Calculated properties

Formula & Space group & Functional & μ_Np [Bohr magnetons] \\
\hline
Pb$_2$InNpBr$_8$ & P2/m & r²SCAN+rVV10 & 3.75 \\